Relaxed structures from a DFT study of Pt on Nb's site at the 1/2⟨111⟩ edge dislocation in Nb (Im-3m)

They can include metastable forms and reference structures, such as a clean host or a free molecule. Learned potentials proposed many of the starting structures, and made any amorphous part.

The defect in the dipole's cell (Nb413Pt), relaxed in PBEsol with the first 230 atoms held:
414
Lattice="32.6508 0 0 0.5205 27.8185 -2.6723 0 0 8.0168" pbc="T T T"
Nb 3.41 17.716 -1.375
Nb 6.192 17.789 -1.361
Nb 11.879 22.409 -1.353
Nb 11.954 26.943 -1.353
Nb 9.033 27.004 -1.351
Nb 8.995 17.804 -1.336
Nb 11.789 17.762 -1.32
Nb 6.155 22.422 -1.344
Nb 9.017 22.437 -1.348
Nb 3.171 26.859 -1.346
Nb 6.121 26.969 -1.348
Nb 3.302 5.685 -0.053
Nb 6.39 5.885 -0.086
Nb 15.481 1.141 0.003
Nb 3.584 1.307 -0.032
Nb 12.477 1.31 0.004
Nb 6.557 1.438 -0.029
Nb 9.505 1.443 -0.002
Nb 21.5 5.403 -0.008
Nb 27.224 5.407 -0.016
Nb 18.624 5.462 0.002
Nb 30.104 5.469 -0.021
Nb 0.351 5.561 -0.037
Nb 15.724 5.557 0.021
Nb 12.765 5.692 0.037
Nb 21.573 10.046 -0.038
Nb 24.371 10.016 -0.019
Nb 27.172 10.042 0.006
Nb 18.805 10.137 -0.041
Nb 29.946 10.129 0.016
Nb 16.091 10.279 -0.03
Nb 32.67 10.267 0.012
Nb 2.693 10.448 0
Nb 13.425 10.468 -0.014
Nb 5.356 10.669 -0.003
Nb 10.761 10.688 -0.009
Nb 8.059 10.792 -0.005
Nb 2.559 15.285 -0.034
Nb 13.566 15.306 0.016
Nb 5.293 15.411 -0.029
Nb 10.831 15.423 0.014
Nb 8.061 15.461 -0.008
Nb 5.227 20.105 -0.019
Nb 8.063 20.132 -0.009
Nb 10.899 20.116 -0.001
Nb 13.72 20.061 -0.001
Nb 13.863 24.626 -0.031
Nb 5.172 24.683 -0.001
Nb 8.065 24.728 -0.011
Nb 10.952 24.707 -0.021
Nb 9.659 5.895 0.06
Nb 4.67 8.166 1.25
Nb 7.227 8.385 1.241
Nb 17.57 3.249 1.349
Nb 32.135 3.3 1.299
Nb 2.482 3.455 1.286
Nb 5.515 3.633 1.29
Nb 8.533 3.694 1.328
Nb 20.587 7.726 1.312
Nb 23.418 7.691 1.316
Nb 26.255 7.699 1.328
Nb 29.085 7.746 1.334
Nb 17.778 7.8 1.318
Nb 31.895 7.833 1.331
Nb 15.009 7.916 1.344
Nb 2.006 7.959 1.305
Nb 17.977 12.588 1.302
Nb 31.684 12.628 1.341
Nb 1.711 12.812 1.332
Nb 15.299 12.77 1.318
Nb 4.395 12.996 1.317
Nb 12.624 12.958 1.338
Nb 7.131 13.103 1.322
Nb 9.905 13.091 1.343
Nb 4.333 17.747 1.3
Nb 7.125 17.8 1.319
Nb 9.928 17.796 1.343
Nb 4.239 22.39 1.33
Nb 7.11 22.431 1.327
Nb 9.97 22.432 1.323
Nb 12.837 22.391 1.317
Nb 4.16 26.903 1.324
Nb 12.938 26.906 1.319
Nb 7.095 26.991 1.324
Nb 10.002 26.994 1.32
Nb 14.587 3.4 1.363
Nb 11.556 3.588 1.361
Nb 12.324 8.103 1.392
Nb 9.76 8.363 1.449
Nb 12.713 17.734 1.354
Nb 1.583 1.199 2.643
Nb 4.579 1.356 2.639
Nb 7.54 1.46 2.65
Nb 31.067 5.497 2.647
Nb 1.327 5.598 2.631
Nb 4.307 5.744 2.611
Nb 7.445 5.911 2.619
Nb 22.504 10.029 2.639
Nb 19.723 10.1 2.63
Nb 16.988 10.227 2.637
Nb 3.465 15.334 2.638
Nb 6.213 15.436 2.649
Nb 11.918 24.685 2.648
Nb 13.477 1.254 2.675
Nb 10.491 1.409 2.674
Nb 19.585 5.438 2.669
Nb 22.454 5.392 2.662
Nb 28.182 5.424 2.655
Nb 16.697 5.521 2.687
Nb 13.761 5.641 2.702
Nb 10.708 5.841 2.738
Nb 25.306 10.019 2.662
Nb 28.101 10.064 2.683
Nb 30.86 10.171 2.688
Nb 0.913 10.322 2.68
Nb 14.311 10.4 2.653
Nb 3.578 10.52 2.668
Nb 11.655 10.622 2.663
Nb 6.257 10.727 2.669
Nb 8.96 10.781 2.669
Nb 14.467 15.253 2.684
Nb 11.748 15.392 2.689
Nb 8.987 15.458 2.673
Nb 6.172 20.118 2.656
Nb 9.008 20.131 2.667
Nb 11.842 20.102 2.672
Nb 6.139 24.705 2.668
Nb 9.026 24.729 2.659
Nb 5.519 8.267 3.889
Nb 0.478 3.348 3.967
Nb 15.587 3.345 4.031
Nb 3.492 3.516 3.958
Nb 12.568 3.525 4.036
Nb 6.523 3.672 3.973
Nb 9.539 3.677 4.014
Nb 21.529 7.71 3.985
Nb 24.364 7.689 3.992
Nb 27.2 7.711 4.003
Nb 18.711 7.77 3.987
Nb 30.025 7.771 4.008
Nb 0.172 7.871 3.996
Nb 15.926 7.873 4.006
Nb 2.905 8.016 3.965
Nb 13.208 8.029 4.043
Nb 8.07 8.384 3.988
Nb 16.19 12.708 3.986
Nb 32.579 12.689 4.011
Nb 2.602 12.876 4
Nb 13.518 12.897 4.004
Nb 5.299 13.046 3.986
Nb 8.057 13.111 4.001
Nb 10.819 13.059 4.019
Nb 13.632 17.699 4.026
Nb 5.261 17.772 3.977
Nb 8.06 17.805 4
Nb 10.86 17.782 4.021
Nb 5.198 22.408 4.001
Nb 8.063 22.436 3.999
Nb 10.923 22.423 3.994
Nb 5.144 26.94 3.997
Nb 13.928 26.86 3.991
Nb 8.065 27.003 3.995
Nb 10.976 26.972 3.992
Nb 10.613 8.295 4.126
Nb 14.479 1.197 5.348
Nb 2.585 1.254 5.315
Nb 5.571 1.402 5.312
Nb 11.483 1.362 5.349
Nb 8.523 1.462 5.334
Nb 20.543 5.418 5.339
Nb 26.268 5.395 5.329
Nb 29.142 5.445 5.326
Nb 32.032 5.528 5.313
Nb 2.31 5.639 5.299
Nb 5.342 5.82 5.266
Nb 23.437 10.02 5.318
Nb 26.24 10.027 5.343
Nb 20.645 10.069 5.304
Nb 17.893 10.18 5.306
Nb 15.199 10.337 5.321
Nb 1.804 10.383 5.349
Nb 12.541 10.544 5.335
Nb 4.464 10.599 5.34
Nb 9.86 10.743 5.339
Nb 7.158 10.771 5.339
Nb 1.658 15.23 5.313
Nb 4.376 15.377 5.312
Nb 7.136 15.454 5.328
Nb 4.285 20.088 5.324
Nb 7.117 20.128 5.332
Nb 9.954 20.126 5.343
Nb 12.782 20.083 5.344
Nb 4.203 24.656 5.346
Nb 7.102 24.72 5.337
Nb 9.988 24.722 5.328
Nb 12.888 24.658 5.317
Nb 17.661 5.49 5.352
Nb 14.746 5.596 5.37
Nb 11.752 5.76 5.393
Nb 8.58 5.912 5.356
Nb 29.026 10.093 5.359
Nb 31.768 10.217 5.36
Nb 15.363 15.196 5.351
Nb 9.91 15.445 5.353
Nb 12.66 15.353 5.362
Nb 1.477 3.4 6.634
Nb 4.504 3.579 6.631
Nb 3.794 8.084 6.621
Nb 6.368 8.347 6.551
Nb 16.581 3.294 6.699
Nb 13.58 3.459 6.709
Nb 10.547 3.64 6.699
Nb 7.53 3.692 6.659
Nb 19.647 7.746 6.658
Nb 22.473 7.699 6.658
Nb 25.31 7.691 6.669
Nb 28.143 7.726 6.677
Nb 16.848 7.834 6.669
Nb 30.961 7.8 6.679
Nb 1.093 7.912 6.66
Nb 14.101 7.968 6.701
Nb 8.903 8.386 6.742
Nb 17.082 12.647 6.652
Nb 0.82 12.751 6.68
Nb 14.409 12.833 6.669
Nb 3.497 12.938 6.667
Nb 11.725 13.014 6.689
Nb 6.211 13.083 6.66
Nb 8.982 13.107 6.681
Nb 11.458 8.194 6.768
Nb 22.589 17.1 -1.359
Nb 27.977 17.185 -1.35
Nb 19.912 17.303 -1.358
Nb 30.643 17.414 -1.352
Nb 0.673 17.589 -1.369
Nb 23.759 21.947 -1.427
Nb 20.666 22.075 -1.415
Nb 17.681 22.239 -1.39
Nb 14.762 22.342 -1.368
Nb 20.924 26.482 -1.368
Nb 17.928 26.642 -1.365
Nb 14.926 26.808 -1.357
Nb 25.279 17.077 -1.346
Nb 17.249 17.504 -1.341
Nb 14.549 17.66 -1.322
Nb 30.071 22.162 -1.289
Nb 33.027 22.282 -1.319
Nb 3.276 22.369 -1.339
Nb 23.897 26.365 -1.346
Nb 26.845 26.422 -1.348
Nb 29.815 26.543 -1.331
Nb 32.821 26.705 -1.335
Nb 26.996 21.961 -1.24
Nb 21.846 19.528 -0.156
Nb 19.243 19.813 -0.065
Nb 19.852 24.306 -0.06
Nb 16.831 24.492 -0.05
Nb 24.354 0.828 -0.012
Nb 21.441 0.862 -0.003
Nb 27.27 0.872 -0.02
Nb 18.482 0.978 -0.003
Nb 30.232 0.988 -0.02
Nb 0.581 1.144 -0.028
Nb 24.361 5.387 -0.013
Nb 24.378 14.73 -0.017
Nb 21.628 14.78 -0.033
Nb 27.132 14.769 -0.002
Nb 18.931 14.946 -0.02
Nb 29.84 14.919 -0.006
Nb 16.256 15.134 -0.001
Nb 32.519 15.11 -0.023
Nb 24.395 19.565 -0.019
Nb 29.533 19.775 0.05
Nb 32.258 19.937 0.001
Nb 2.403 20.043 -0.02
Nb 16.515 19.963 -0.022
Nb 22.867 24.157 -0.047
Nb 25.876 24.154 -0.006
Nb 28.882 24.26 0.032
Nb 31.915 24.446 0.025
Nb 2.244 24.588 0.01
Nb 26.952 19.487 0.122
Nb 21.727 21.972 1.226
Nb 20.5 3.143 1.341
Nb 23.395 3.099 1.329
Nb 26.284 3.113 1.316
Nb 29.191 3.185 1.307
Nb 20.693 12.444 1.295
Nb 23.451 12.373 1.311
Nb 26.218 12.384 1.332
Nb 28.971 12.471 1.346
Nb 23.492 17.087 1.311
Nb 26.177 17.107 1.328
Nb 20.798 17.217 1.321
Nb 28.869 17.255 1.32
Nb 18.137 17.443 1.326
Nb 31.536 17.474 1.315
Nb 1.58 17.635 1.298
Nb 15.455 17.612 1.347
Pt 24.9 22.014 1.318
Nb 18.655 22.189 1.27
Nb 1.351 22.316 1.346
Nb 15.724 22.313 1.296
Nb 24.873 26.346 1.324
Nb 21.93 26.411 1.314
Nb 27.819 26.428 1.334
Nb 18.939 26.578 1.308
Nb 30.811 26.591 1.339
Nb 1.17 26.757 1.331
Nb 15.928 26.753 1.314
Nb 28.024 22.002 1.413
Nb 31.077 22.201 1.368
Nb 22.708 19.446 2.524
Nb 22.54 14.749 2.643
Nb 19.825 14.883 2.646
Nb 0.763 15.17 2.645
Nb 20.141 19.743 2.584
Nb 17.436 19.92 2.638
Nb 23.873 24.135 2.646
Nb 20.867 24.241 2.61
Nb 17.829 24.434 2.616
Nb 14.845 24.586 2.635
Nb 22.417 0.833 2.668
Nb 25.328 0.831 2.654
Nb 19.474 0.926 2.671
Nb 28.255 0.901 2.656
Nb 31.229 1.037 2.652
Nb 16.484 1.082 2.673
Nb 25.314 5.389 2.657
Nb 25.298 14.732 2.66
Nb 28.041 14.806 2.672
Nb 30.735 14.982 2.66
Nb 17.147 15.074 2.666
Nb 25.257 19.562 2.691
Nb 30.438 19.838 2.702
Nb 0.534 19.976 2.663
Nb 14.656 20.034 2.666
Nb 3.343 20.069 2.652
Nb 26.881 24.171 2.692
Nb 29.895 24.326 2.703
Nb 32.91 24.5 2.692
Nb 3.225 24.625 2.678
Nb 27.818 19.561 2.789
Nb 22.755 21.935 3.883
Nb 19.663 22.145 3.927
Nb 21.467 3.119 4.008
Nb 24.356 3.091 3.995
Nb 27.248 3.127 3.984
Nb 18.553 3.205 4.017
Nb 30.165 3.214 3.979
Nb 21.609 12.409 3.97
Nb 24.373 12.366 3.99
Nb 27.139 12.403 4.011
Nb 18.878 12.535 3.97
Nb 29.881 12.516 4.019
Nb 24.391 17.066 3.987
Nb 27.078 17.127 3.999
Nb 21.692 17.152 3.991
Nb 29.757 17.338 4
Nb 19.027 17.379 3.994
Nb 32.428 17.533 3.983
Nb 16.357 17.562 4.012
Nb 2.49 17.68 3.97
Nb 32.047 22.248 4.03
Nb 2.312 22.344 4.012
Nb 16.7 22.277 3.96
Nb 13.799 22.368 3.984
Nb 22.901 26.411 3.996
Nb 25.847 26.369 3.994
Nb 19.935 26.528 3.979
Nb 28.823 26.497 4.016
Nb 16.929 26.697 3.982
Nb 31.821 26.652 4.012
Nb 2.171 26.809 4.002
Nb 26.015 21.948 4.072
Nb 29.075 22.098 4.052
Nb 23.572 19.456 5.232
Nb 21.008 19.669 5.22
Nb 23.381 0.826 5.338
Nb 26.293 0.839 5.325
Nb 20.457 0.89 5.338
Nb 29.238 0.937 5.324
Nb 17.484 1.028 5.342
Nb 32.229 1.088 5.32
Nb 23.407 5.388 5.333
Nb 23.459 14.73 5.324
Nb 26.216 14.742 5.336
Nb 20.723 14.825 5.312
Nb 28.945 14.856 5.344
Nb 18.039 15.013 5.332
Nb 31.626 15.049 5.326
Nb 18.347 19.873 5.294
Nb 1.465 20.014 5.329
Nb 15.589 20.002 5.331
Nb 24.874 24.129 5.329
Nb 21.876 24.195 5.287
Nb 18.84 24.38 5.284
Nb 15.836 24.541 5.301
Nb 26.082 19.472 5.445
Nb 28.653 19.707 5.425
Nb 31.339 19.895 5.36
Nb 27.873 24.213 5.374
Nb 30.906 24.395 5.374
Nb 1.254 24.546 5.359
Nb 31.147 3.255 6.646
Nb 22.529 12.387 6.648
Nb 19.782 12.484 6.64
Nb 22.43 3.108 6.676
Nb 25.319 3.101 6.662
Nb 19.526 3.176 6.688
Nb 28.216 3.151 6.652
Nb 25.298 12.37 6.669
Nb 28.058 12.432 6.688
Nb 30.784 12.57 6.69

The defect in the dipole's cell (Nb413Pt), relaxed in PBEsol with the first 230 atoms held:
414
Lattice="32.6508 0 0 0.5205 27.8185 -2.6723 0 0 8.0168" pbc="T T T"
Nb 25.284 17.039 -1.354
Nb 22.582 17.095 -1.353
Nb 23.793 21.912 -1.389
Nb 20.648 22.086 -1.402
Nb 17.668 22.239 -1.383
Nb 23.89 26.363 -1.35
Nb 20.927 26.477 -1.362
Nb 17.927 26.644 -1.361
Nb 14.924 26.809 -1.356
Nb 19.906 17.304 -1.349
Nb 17.246 17.505 -1.334
Nb 26.84 26.405 -1.327
Nb 3.302 5.685 -0.053
Nb 6.39 5.885 -0.086
Nb 21.847 19.557 -0.133
Nb 19.237 19.814 -0.052
Nb 19.835 24.319 -0.05
Nb 24.354 0.816 -0.009
Nb 21.44 0.858 -0.006
Nb 27.271 0.87 -0.011
Nb 18.482 0.978 -0.004
Nb 15.481 1.141 0.003
Nb 12.477 1.31 0.004
Nb 21.5 5.403 -0.008
Nb 24.36 5.384 -0.013
Nb 27.224 5.407 -0.016
Nb 18.624 5.462 0.002
Nb 30.104 5.469 -0.021
Nb 0.351 5.561 -0.037
Nb 15.724 5.557 0.021
Nb 12.765 5.692 0.037
Nb 21.573 10.046 -0.038
Nb 24.371 10.016 -0.019
Nb 27.172 10.042 0.006
Nb 18.805 10.137 -0.041
Nb 29.946 10.129 0.016
Nb 16.091 10.279 -0.03
Nb 13.425 10.468 -0.014
Nb 24.377 14.71 -0.019
Nb 21.621 14.776 -0.034
Nb 27.14 14.761 -0.001
Nb 18.927 14.946 -0.017
Nb 16.256 15.135 0.001
Nb 24.396 19.438 -0.031
Nb 25.882 24.14 0.009
Nb 22.866 24.154 -0.032
Nb 16.822 24.494 -0.044
Nb 9.659 5.895 0.06
Nb 4.67 8.166 1.25
Nb 7.227 8.385 1.241
Nb 20.5 3.145 1.339
Nb 23.394 3.094 1.328
Nb 26.281 3.11 1.319
Nb 17.57 3.249 1.349
Nb 29.187 3.184 1.31
Nb 32.135 3.3 1.299
Nb 2.482 3.455 1.286
Nb 5.515 3.633 1.29
Nb 8.533 3.694 1.328
Nb 20.587 7.726 1.312
Nb 23.418 7.691 1.316
Nb 26.255 7.699 1.328
Nb 29.085 7.746 1.334
Nb 17.778 7.8 1.318
Nb 31.895 7.833 1.331
Nb 15.009 7.916 1.344
Nb 2.006 7.959 1.305
Nb 20.691 12.442 1.295
Nb 23.449 12.367 1.309
Nb 26.223 12.377 1.333
Nb 28.975 12.471 1.346
Nb 17.977 12.588 1.302
Nb 15.299 12.77 1.318
Nb 23.482 17.05 1.316
Nb 26.185 17.077 1.317
Nb 20.791 17.225 1.321
Nb 18.135 17.444 1.333
Nb 24.929 21.908 1.348
Nb 21.684 22.006 1.252
Nb 18.651 22.197 1.285
Nb 21.92 26.427 1.311
Nb 24.873 26.358 1.333
Nb 27.831 26.449 1.347
Nb 18.929 26.586 1.311
Nb 15.924 26.755 1.314
Nb 14.587 3.4 1.363
Nb 11.556 3.588 1.361
Nb 12.324 8.103 1.392
Nb 9.76 8.363 1.449
Nb 22.695 19.476 2.53
Nb 31.067 5.497 2.647
Nb 1.327 5.598 2.631
Nb 4.307 5.744 2.611
Nb 7.445 5.911 2.619
Nb 22.504 10.029 2.639
Nb 19.723 10.1 2.63
Nb 16.988 10.227 2.637
Nb 22.532 14.739 2.639
Nb 19.82 14.884 2.649
Nb 20.125 19.745 2.602
Nb 17.428 19.921 2.644
Nb 20.848 24.253 2.623
Nb 17.82 24.44 2.623
Nb 22.415 0.834 2.666
Nb 25.322 0.824 2.663
Nb 19.474 0.93 2.667
Nb 28.252 0.904 2.662
Nb 16.484 1.085 2.673
Nb 13.477 1.254 2.675
Nb 19.585 5.438 2.669
Nb 22.454 5.392 2.662
Nb 25.314 5.388 2.658
Nb 28.182 5.424 2.655
Nb 16.697 5.521 2.687
Nb 13.761 5.641 2.702
Nb 10.708 5.841 2.738
Nb 25.306 10.019 2.662
Nb 28.101 10.064 2.683
Nb 30.86 10.171 2.688
Nb 14.311 10.4 2.653
Nb 11.655 10.622 2.663
Nb 25.303 14.714 2.66
Nb 17.146 15.073 2.667
Nb 25.23 19.433 2.723
Nb 23.873 24.131 2.653
Nb 26.89 24.174 2.693
Nb 5.519 8.267 3.889
Nb 22.733 21.94 3.919
Nb 21.468 3.121 4.008
Nb 24.356 3.092 3.997
Nb 27.246 3.13 3.988
Nb 18.552 3.208 4.018
Nb 30.165 3.218 3.98
Nb 0.478 3.348 3.967
Nb 15.587 3.345 4.031
Nb 12.568 3.525 4.036
Nb 6.523 3.672 3.973
Nb 9.539 3.677 4.014
Nb 21.529 7.71 3.985
Nb 24.364 7.689 3.992
Nb 27.2 7.711 4.003
Nb 18.711 7.77 3.987
Nb 30.025 7.771 4.008
Nb 0.172 7.871 3.996
Nb 15.926 7.873 4.006
Nb 2.905 8.016 3.965
Nb 13.208 8.029 4.043
Nb 8.07 8.384 3.988
Nb 21.606 12.408 3.969
Nb 24.373 12.36 3.989
Nb 27.144 12.4 4.012
Nb 18.876 12.534 3.97
Nb 16.19 12.708 3.986
Nb 24.383 17.029 3.989
Nb 21.682 17.154 3.994
Nb 19.022 17.378 4
Nb 16.354 17.561 4.016
Nb 19.643 22.148 3.95
Nb 16.693 22.278 3.967
Nb 22.907 26.388 3.986
Nb 25.856 26.374 4.014
Nb 19.931 26.53 3.982
Nb 16.925 26.699 3.984
Nb 10.613 8.295 4.126
Nb 26.003 21.923 4.066
Nb 23.555 19.439 5.239
Nb 20.999 19.66 5.246
Nb 23.385 0.819 5.338
Nb 26.294 0.843 5.334
Nb 20.46 0.89 5.339
Nb 29.24 0.946 5.333
Nb 17.484 1.03 5.343
Nb 14.479 1.197 5.348
Nb 20.543 5.418 5.339
Nb 23.407 5.386 5.333
Nb 26.268 5.395 5.329
Nb 29.142 5.445 5.326
Nb 32.032 5.528 5.313
Nb 2.31 5.639 5.299
Nb 5.342 5.82 5.266
Nb 23.437 10.02 5.318
Nb 26.24 10.027 5.343
Nb 20.645 10.069 5.304
Nb 17.893 10.18 5.306
Nb 15.199 10.337 5.321
Nb 12.541 10.544 5.335
Nb 23.452 14.719 5.317
Nb 26.226 14.729 5.34
Nb 20.717 14.826 5.315
Nb 18.036 15.011 5.334
Nb 18.34 19.873 5.304
Nb 24.876 24.126 5.34
Nb 21.859 24.197 5.301
Nb 18.825 24.383 5.294
Nb 15.83 24.543 5.306
Nb 17.661 5.49 5.352
Nb 14.746 5.596 5.37
Nb 11.752 5.76 5.393
Nb 8.58 5.912 5.356
Nb 29.026 10.093 5.359
Nb 31.768 10.217 5.36
Nb 26.088 19.455 5.444
Nb 31.147 3.257 6.648
Nb 1.477 3.4 6.634
Nb 3.794 8.084 6.621
Nb 6.368 8.347 6.551
Nb 22.526 12.383 6.646
Nb 19.78 12.485 6.64
Nb 22.432 3.104 6.676
Nb 25.318 3.097 6.667
Nb 19.529 3.174 6.687
Nb 28.215 3.155 6.657
Nb 16.581 3.294 6.699
Nb 13.58 3.459 6.709
Nb 10.547 3.64 6.699
Nb 7.53 3.692 6.659
Nb 19.647 7.746 6.658
Nb 22.473 7.699 6.658
Nb 25.31 7.691 6.669
Nb 28.143 7.726 6.677
Nb 16.848 7.834 6.669
Nb 30.961 7.8 6.679
Nb 1.093 7.912 6.66
Nb 14.101 7.968 6.701
Nb 8.903 8.386 6.742
Nb 25.299 12.364 6.67
Nb 28.062 12.431 6.688
Nb 17.082 12.647 6.652
Nb 14.409 12.833 6.669
Nb 11.458 8.194 6.768
Nb 27.981 17.199 -1.357
Nb 30.64 17.419 -1.367
Nb 0.686 17.595 -1.376
Nb 3.422 17.73 -1.368
Nb 6.192 17.788 -1.359
Nb 14.756 22.344 -1.364
Nb 11.873 22.407 -1.352
Nb 11.95 26.941 -1.353
Nb 6.121 26.966 -1.351
Nb 9.028 26.998 -1.351
Nb 14.546 17.659 -1.32
Nb 8.988 17.806 -1.335
Nb 11.79 17.764 -1.318
Nb 27.055 21.978 -1.278
Nb 30.111 22.169 -1.315
Nb 3.299 22.342 -1.336
Nb 33.058 22.271 -1.327
Nb 6.154 22.413 -1.344
Nb 9.004 22.426 -1.346
Nb 29.827 26.547 -1.328
Nb 32.834 26.706 -1.333
Nb 3.175 26.854 -1.345
Nb 30.234 0.992 -0.014
Nb 0.583 1.145 -0.025
Nb 3.586 1.307 -0.03
Nb 6.558 1.437 -0.031
Nb 9.504 1.444 -0.003
Nb 32.67 10.27 0.012
Nb 2.694 10.451 0.001
Nb 5.356 10.673 -0.003
Nb 10.759 10.691 -0.009
Nb 8.058 10.794 -0.005
Nb 29.843 14.926 -0.015
Nb 32.52 15.119 -0.027
Nb 2.564 15.301 -0.033
Nb 13.564 15.308 0.016
Nb 5.293 15.422 -0.027
Nb 10.827 15.429 0.015
Nb 8.054 15.475 -0.008
Nb 29.54 19.787 0.021
Nb 32.254 19.932 -0.013
Nb 2.405 20.03 -0.024
Nb 16.509 19.963 -0.017
Pt 5.231 20.093 -0.02
Nb 8.066 20.124 -0.009
Nb 10.909 20.114 0.001
Nb 13.717 20.063 0
Nb 28.918 24.284 0.028
Nb 31.944 24.45 0.02
Nb 2.266 24.573 0.003
Nb 13.858 24.625 -0.031
Nb 5.172 24.667 -0.003
Nb 8.049 24.71 -0.01
Nb 10.94 24.701 -0.021
Nb 26.94 19.526 0.102
Nb 31.685 12.631 1.34
Nb 1.712 12.819 1.33
Nb 4.395 13.004 1.318
Nb 12.623 12.96 1.338
Nb 7.131 13.109 1.321
Nb 9.903 13.093 1.341
Nb 28.867 17.277 1.316
Nb 31.527 17.482 1.302
Nb 1.586 17.637 1.293
Nb 15.454 17.613 1.349
Nb 4.336 17.744 1.3
Nb 7.114 17.814 1.312
Nb 9.914 17.801 1.343
Nb 1.369 22.302 1.336
Nb 15.721 22.313 1.302
Nb 4.242 22.381 1.326
Nb 7.092 22.408 1.321
Nb 9.95 22.423 1.324
Nb 12.829 22.393 1.321
Nb 30.828 26.602 1.342
Nb 1.183 26.759 1.333
Nb 4.161 26.902 1.325
Nb 12.933 26.903 1.318
Nb 7.091 26.985 1.32
Nb 9.997 26.989 1.318
Nb 12.711 17.735 1.357
Nb 28.099 22.056 1.376
Nb 31.097 22.208 1.355
Nb 1.585 1.197 2.644
Nb 4.58 1.353 2.639
Nb 7.538 1.458 2.649
Nb 0.76 15.179 2.642
Nb 3.461 15.334 2.647
Nb 6.211 15.451 2.644
Nb 0.554 19.971 2.646
Nb 3.355 20.057 2.619
Nb 14.838 24.587 2.638
Nb 11.91 24.683 2.649
Nb 31.233 1.038 2.653
Nb 10.488 1.405 2.675
Nb 0.914 10.323 2.68
Nb 3.578 10.525 2.669
Nb 6.256 10.729 2.668
Nb 8.96 10.783 2.668
Nb 28.047 14.808 2.668
Nb 30.735 14.991 2.652
Nb 14.465 15.255 2.684
Nb 11.745 15.397 2.69
Nb 8.99 15.458 2.677
Nb 27.785 19.627 2.744
Nb 30.438 19.847 2.683
Nb 14.651 20.035 2.671
Nb 6.168 20.111 2.662
Nb 9.003 20.127 2.656
Nb 11.837 20.103 2.674
Nb 29.932 24.345 2.699
Nb 32.939 24.501 2.688
Nb 3.231 24.629 2.682
Nb 6.133 24.688 2.66
Nb 9.022 24.732 2.664
Nb 3.492 3.517 3.958
Nb 29.884 12.52 4.018
Nb 32.58 12.693 4.01
Nb 2.603 12.883 4
Nb 13.518 12.898 4.004
Nb 5.299 13.053 3.987
Nb 8.056 13.116 4.001
Nb 10.818 13.061 4.018
Nb 27.088 17.132 3.987
Nb 29.755 17.354 3.984
Nb 32.429 17.542 3.971
Nb 2.504 17.693 3.969
Nb 13.63 17.701 4.027
Nb 5.261 17.778 3.977
Nb 8.045 17.818 4
Nb 10.853 17.787 4.022
Nb 29.114 22.119 4.037
Nb 32.082 22.243 4.022
Nb 2.34 22.327 4.005
Nb 5.198 22.391 3.999
Nb 8.041 22.42 3.998
Nb 10.91 22.42 3.995
Nb 13.792 22.369 3.987
Nb 28.826 26.497 4.018
Nb 31.829 26.657 4.012
Nb 2.182 26.809 4.003
Nb 5.143 26.938 3.996
Nb 13.926 26.86 3.991
Nb 8.059 26.999 3.993
Nb 10.972 26.971 3.992
Nb 32.231 1.094 5.322
Nb 2.585 1.253 5.316
Nb 5.571 1.403 5.31
Nb 11.481 1.361 5.347
Nb 8.521 1.46 5.332
Nb 1.805 10.385 5.349
Nb 4.464 10.601 5.341
Nb 9.859 10.743 5.339
Nb 7.158 10.775 5.338
Nb 28.949 14.864 5.335
Nb 31.628 15.056 5.321
Nb 1.653 15.234 5.309
Nb 4.38 15.393 5.318
Nb 7.141 15.451 5.321
Nb 31.346 19.895 5.341
Nb 1.477 20.003 5.333
Nb 15.584 20.002 5.335
Nb 4.289 20.08 5.314
Nb 9.938 20.124 5.348
Nb 12.777 20.085 5.343
Nb 1.269 24.552 5.35
Nb 7.099 24.72 5.329
Nb 9.978 24.717 5.327
Nb 12.881 24.657 5.318
Nb 15.363 15.197 5.351
Nb 9.909 15.45 5.353
Nb 12.657 15.356 5.363
Nb 28.655 19.715 5.385
Nb 7.106 20.119 5.359
Nb 27.905 24.223 5.37
Nb 30.938 24.401 5.368
Nb 4.205 24.64 5.352
Nb 4.505 3.579 6.63
Nb 30.787 12.574 6.689
Nb 0.82 12.754 6.68
Nb 3.497 12.947 6.668
Nb 11.724 13.015 6.689
Nb 6.212 13.09 6.66
Nb 8.982 13.112 6.681
